Computed values

With DFT-r2SCAN, we obtain for Heusler Cu2ZrAl (Fm-3m) a mean imaginary dielectric constant ε₂ due to interband transitions at wavelengths of 800 to 2500 nm of 9.2.

With r²SCAN+rVV10 shifted to the HSE06 gap, we obtain for Cs3TlZn2Br8 (P-3m1) a long-wavelength refractive index of 1.81, an ε_inf of 3.26, a n(589 nm) of 1.86, a birefringence in the long-wavelength limit of 0.060, an optical birefringence at 589 nm of 0.066 and an Abbe number Vd of 23.

Calculations on La5Si3O13 (P63/m) with DFT-r2SCAN yield a number of 2p electrons per oxygen atom in filled states of 4.9 and a VBM-referenced center of mass of the occupied O 2p partial DOS of -7.24 eV.

Calculations on tetragonal YPdPt₄Al₂ (I4/mmm, no. 139) with DFT-r2SCAN yield a PDOS(EF) of yttrium 4d orbitals per eV per atom of Y of 0.20, a PDOS(EF) of palladium 4d orbitals per eV per atom of Pd of 0.15, a PDOS(EF) of platinum 5d orbitals per eV per atom of Pt of 0.13 and a PDOS(EF) of aluminum 3p orbitals per eV per atom of Al of 0.18.